First-principles data

Crystal, Space group, System, Functional, Remark, Result
kieserite-type H2MnSeO5, -, "Bi_Mn defect, on 1 of 4 sublattice sites", r²SCAN+rVV10, not the ground state, total spin moment per cell 16 μ_B; maximum spin magnetic moment on a single atom 4.367 μ_B
TiPd4Ni3Ge4 (titanium palladium nickel germanide), P-42m, "(001) surface plane, 19.2 Å slab", MACE-MPA-0 (machine-learned potential), -, surface energy 0.88 J/m²
ZrTi2SnS8, P2/m, -, rVV10, -, electronic density of states near the Fermi level (within about 0.4 eV) 0.163 states/eV per atom
Zr-Pt-Sn compound ZrPt6Sn, P4/mmm, "Hf_Zr defect, on 1 of 4 sublattice sites", AM05, -, electronic density of states near the Fermi level (within about 0.4 eV) 0.319 states/eV per atom
Ti3Ta2NbRu6, P-3m1, -, DFT-LDA, -, electronic density of states near the Fermi level (within about 0.4 eV) 1.097 states/eV per atom
Pd6BBi2, Fm-3m, -, vdW-DF2, doubtful, electronic density of states near the Fermi level (within about 0.2 eV) 0.457 states/eV per atom
karrooite (MgTi2O5), Cmcm, "P substituting for O (next to 1 Mg and 3 Ti), 1 in 30", HSE06 hybrid DFT, -, substitution energy E_sub 7.98 eV
CoI3, R-3, "sheet, 2 layers", r²SCAN+rVV10, -, electron affinity χ 4.67 eV
MgAg2GeO4, I-4, -, r2SCAN meta-GGA, doubtful: the cell is unstable against strain in DFT, Hill shear modulus 11.52 GPa; Young's modulus (Voigt–Reuss–Hill average) 33.33 GPa; elastic stiffness constant C11 123.7 GPa; elastic stiffness constant C12 112.0 GPa; elastic stiffness constant C13 92.72 GPa; elastic stiffness constant C33 108.6 GPa
Ti3SiO, Cmcm, "As_Si defect, on 1 of 6 sublattice sites", vdW-DF3-opt2, doubtful: it includes the strain energy of another functional's geometry, substitution energy E_sub -0.20 eV
Li2MgCoF6 (lithium magnesium cobalt fluoride), R3, "Zn_Li defect (6-fold site), on 1 of 8 sublattice sites", r²SCAN+rVV10, -, computed largest spacing between adjacent energy levels near the Fermi level 1.342 eV; computed ε(lowest unoccupied) − ε(highest occupied) 0.000 eV
ZrIrAs (zirconium iridium arsenide), P-6m2, "(11-20) surface plane, 10.8 Å slab", rMS-RPBEl, -, electronic density of states near the Fermi level (within about 0.2 eV) 0.475 states/eV per atom
Ca3MgO4 (calcium magnesium oxide), Cmmm, "In_Mg defect, on 1 of 4 sublattice sites", DFT (PBEsol), doubtful, total spin moment per cell 0.112 μ_B; maximum spin magnetic moment on a single atom 0.028 μ_B
Ta5C2N3, Cm, "Zr substituting for Ta (site 5 of 5), 1 in 15", HSE06 hybrid DFT, -, substitution energy E_sub 0.41 eV
Sc4Li2AlGa3, Amm2, -, PET-OMAD-S (machine-learned potential), -, bulk elastic modulus 61 GPa
ordered Ba2PdTe0.75S0.25, C2/m, -, HSE06 hybrid DFT, -, density 5.210 g cm⁻³; mean nearest-neighbor separation 3.341 Å; cell length a 13.52 Å; cell parameter along the b axis 13.52 Å; cell length c 9.552 Å; conventional unit-cell parameter β 134.9 deg
ordered Cd0.6Zn0.4Se0.2Te0.8(010) surface, Imm2, 8.8 Å slab, MACE-MPA-0 (machine-learned potential), -, surface energy 0.18 J/m²
HfZr3Sb2P2, P3m1, "Br substituting for P (next to 3 Hf and 3 Zr), 1 in 8", DFT-LDA, doubtful: it includes the strain energy of another functional's geometry, substitution energy E_sub 2.24 eV
cubic antiperovskite Na3TeH, -, -, MACE-MPA-0 (machine-learned potential), -, Hill shear modulus 20.55 GPa; Young's modulus (Voigt–Reuss–Hill average) 49.38 GPa; elastic stiffness constant C11 53.88 GPa; elastic stiffness constant C12 14.39 GPa; elastic stiffness constant C44 21.11 GPa; Poisson's ratio ν_H in the Hill approximation 0.201
Ti2VMoC4 (titanium vanadium molybdenum carbide), R3m, -, DFT (PBEsol), -, "elastic stiffness constant C33 534.0 GPa; elastic stiffness constant C44 222.9 GPa; Poisson's ratio ν_H in the Hill approximation 0.227; speed of sound (longitudinal, polycrystalline) 9.598 km/s; polycrystalline transverse sound velocity 5.704 km/s; Debye temperature derived from elastic moduli 883.4 K"
Zr6C2O(010) surface, Pnnm, 8.5 Å slab, DFT (PBEsol), -, E_vac − E_F 3.06 eV
La6CN2O3, C2/m, "neutral V_La defect (next to 3 N and 3 O), supercell size: 36 atoms", r2SCAN meta-GGA, -, mean radial displacement of the defect's first coordination shell (positive outward) 0.300 Å; largest atomic shift in the host crystal 0.346 Å
Hf-Co-Ni-Ga compound HfCo2Ni2Ga3, P-4m2, -, TM, -, electronic density of states near the Fermi level (within about 0.4 eV) 0.709 states/eV per atom
Mg-Y-Au compound MgY2Au, P4/mmm, "(110) surface plane, 10.4 Å slab", DFT (PBEsol), -, E_vac − E_F 3.60 eV
ordered Hf0.25Zr0.25Ti0.5PdCuAl, I-42m, -, HSE06 hybrid DFT, -, electronic density of states near the Fermi level (within about 0.4 eV) 0.316 states/eV per atom
AgIn5Sb (silver indium antimonide), I4mm, "(100) surface plane, 6.6 Å slab", DFT (PBEsol), "doubtful: the cells may differ in a second way, such as a distortion that only some of them made, so their differences needn't come from the stated change", E_vac − E_F 3.93 eV
SrPt3Si2 (strontium platinum silicide), P6/mmm, "Sn_Si defect, on 1 of 12 sublattice sites", HSE06 hybrid DFT, -, substitution energy E_sub 0.57 eV
Au2SnSb (gold tin antimonide), R-3m, -, r2SCAN meta-GGA, -, electronic density of states near the Fermi level (within about 0.2 eV) 0.450 states/eV per atom; ⟨v_F⟩ 10.34 10⁵ m/s
Co-Au-Zn compound CoAu2Zn5, -, "(100)-oriented film, thickness: approx. 8 Å, indexing: ordered cell, substitution: Ag for outermost Au", DFT (PBEsol), -, total magnetic moment per atom 0.04 μB/atom
Mg-Ti-Pt compound MgTi2Pt2, P4/mbm, -, r²SCAN+SOC, -, formation energy from the elements -0.83 eV atom⁻¹
V-Rh-Ga compound VRh2Ga, I4/mmm, "(100) surface plane, 3.9 Å slab", HISS, -, E_vac − E_F 4.69 eV
MgIrP (magnesium iridium phosphide), Pnma, "Al_Mg defect, on 1 of 8 sublattice sites", r2SCAN meta-GGA, -, substitution energy E_sub 1.15 eV